Simulation summary

Q: What does r2SCAN meta-GGA give for SrGa2As2 in R-3m?
A: The calculated band gap is 0.00 eV.

Task: estimate the HSE06 hybrid DFT result for Li4BaAs2 in R-3m.
Answer: calculated band gap 1.25 eV

Q: What does HSE06 hybrid DFT give for Ti2CoGe2 in C2/m (at 15 GPa)?
A: The calculated band gap is 0.00 eV.

Task: estimate the r2SCAN+D3(BJ) result for Al₂SeSCl₂ in Pm (+2.4% uniaxial deformation along [010], cell otherwise fixed).
Answer: calculated band gap 3.89 eV

Q: What does DFT (PBEsol) give for TiPtSi in P-62m?
A: The calculated band gap is 0.00 eV.

Q: What does vdW-DF3-opt1 give for Ca₄Zn₂N₂BiSb in I4/mmm?
A: The calculated band gap is 0.00 eV.

Q: What does vdW-DF2 give for Hf₃TiSe₈ in R3̄m (under 1.5 GPa pressure)?
A: The calculated band gap is 0.00 eV.

In the lab, unstrained Bi2Se3 (R-3m) shows a band gap of 0.3 eV (298 K).
Task: estimate the HSE06 hybrid DFT result for guanajuatite (Bi₂Se₃) (+0.75% shear deformation between [010] and [001]).
Answer: calculated band gap 1.51 eV